{"compound": "Pt₂Si", "space_group": "I4/mmm", "system": "isolated 1.83 nm thick (112) slab, 9-atomic-layer-thick film", "method": "RPBE on rescaled r2SCAN geometries", "remark": "not checked against measurements", "energy per atom relative to the bulk crystal at 0 K [eV atom⁻¹]": 0.126, "surface excess energy based on nominal area at 0 K [J/m²]": 1.17}
{"compound": "Ta₂Si", "space_group": "I4/mcm", "system": "freestanding nanowire (growth direction [100], diameter 0.83 nm), Ta₁₄Si₇ per period, 21 atoms in total", "method": "PBEsol on rescaled r2SCAN geometries", "remark": "not checked against measurements", "energy per atom relative to the bulk crystal at 0 K [eV atom⁻¹]": 1.447, "surface excess energy based on nominal area at 0 K [J/m²]": 3.04}
{"compound": "Pt2Al3", "space_group": "P-3m1", "system": "free-standing 1.48 nm thick (01-12) film, 21 atomic layers", "method": "DFT (r2SCAN)", "remark": "not checked against measurements", "energy per atom relative to the bulk crystal at 0 K [eV atom⁻¹]": 0.227, "surface excess energy based on nominal area at 0 K [J/m²]": 1.69}
{"compound": "HfN", "space_group": "Fm3̄m", "system": "freestanding nanowire (growth direction [100], diameter 0.44 nm), Hf₃N₃ per period, 6 atoms in total", "method": "PBEsol on rescaled r2SCAN geometries", "remark": "not checked against measurements; run without spin, though it may be magnetic", "energy per atom relative to the bulk crystal at 0 K [eV atom⁻¹]": 1.714, "surface excess energy based on nominal area at 0 K [J/m²]": 2.67}
{"compound": "Ni₂Al₃", "space_group": "P3̄m1", "system": "isolated 1 nm thick (112̄0) slab, 5-atomic-layer-thick film", "method": "DFT (r2SCAN)", "remark": "not checked against measurements", "energy per atom relative to the bulk crystal at 0 K [eV atom⁻¹]": 0.315, "surface excess energy based on nominal area at 0 K [J/m²]": 1.87}
{"compound": "Al₂Sc", "space_group": "Fd3̄m", "system": "isolated 1.83 nm thick (100) slab, 19 atomic planes thick, aluminum outermost on each side", "method": "DFT (r2SCAN)", "remark": "not checked against measurements", "per-atom excess energy E_exc vs. bulk (0 K, extra atoms vs. Al metal) [eV atom⁻¹]": 0.172, "surface energy per nominal area at 0 K (excess atoms referenced to Al metal) [J/m²]": 1.40}
{"compound": "Mo₃Si", "space_group": "Pm3̄n", "system": "isolated 0.92 nm thick (100) slab, 7 atomic layers thick, with two Mo/Si-terminated surfaces", "method": "PBEsol on rescaled r2SCAN geometries", "remark": "not checked against measurements", "per-atom excess energy E_exc vs. bulk (0 K, extra atoms vs. diamond Si) [eV atom⁻¹]": 0.502, "surface energy per nominal area at 0 K (excess atoms referenced to diamond-cubic Si) [J/m²]": 2.56}
{"compound": "ZrSi2", "space_group": "Cmcm", "system": "free-standing 1.83 nm thick (001) film, 10 atomic layers", "method": "DFT (r2SCAN)", "remark": "not checked against measurements", "energy per atom relative to the bulk crystal at 0 K [eV atom⁻¹]": 0.173, "surface excess energy based on nominal area at 0 K [J/m²]": 1.52}
{"compound": "Cu₃Al", "space_group": "Pmmn", "system": "freestanding nanowire (growth direction [010], diameter 0.6 nm), stoichiometry Al₃Cu₉, 12 atoms per cell along the wire, b longer than a", "method": "DFT (r2SCAN)", "remark": "not checked against measurements; partly reconstructed from the ideal cut", "energy per atom relative to the bulk crystal at 0 K [eV atom⁻¹]": 0.899, "surface excess energy based on nominal area at 0 K [J/m²]": 1.79}
{"compound": "Nb3Al", "space_group": "Pm-3n", "system": "free-standing 0.45 nm diameter [111] nanowire, 8 atoms per repeat, as Al2Nb6", "method": "PBEsol on rescaled r2SCAN geometries", "remark": "not checked against measurements; partly reconstructed from the ideal cut", "energy per atom relative to the bulk crystal at 0 K [eV atom⁻¹]": 2.418, "surface excess energy based on nominal area at 0 K [J/m²]": 2.49}
{"compound": "HfSi₂", "space_group": "Cmcm", "system": "freestanding nanowire (growth direction [100], diameter 0.47 nm), HfSi₃ per period, 4 atoms in total", "method": "DFT (r2SCAN)", "remark": "not checked against measurements; magnetic here, unlike the bulk, perhaps spuriously", "per-atom excess energy E_exc vs. bulk (0 K, extra atoms vs. diamond Si) [eV atom⁻¹]": 1.857, "surface energy per nominal area at 0 K (excess atoms referenced to diamond-cubic Si) [J/m²]": 2.18}